{"compound": "gaseous MnS", "system": "name: manganese monosulfide", "method": "binary-encounter-Bethe (BEB) theory on G0W0 levels//ωB97X-D3(BJ)", "remark": "not checked against measurements", "electron-impact ionization rate coefficient (Maxwellian electrons, kT = 2 eV) [m³/s]": 9.7e-16, "electron-impact ionization rate coefficient (Maxwellian electrons, kT = 3 eV) [m³/s]": 5.4e-15, "electron-impact ionization rate coefficient (Maxwellian electrons, kT = 5 eV) [m³/s]": 2.4e-14, "electron-impact ionization rate coefficient (Maxwellian electrons, kT = 10 eV) [m³/s]": 9.1e-14}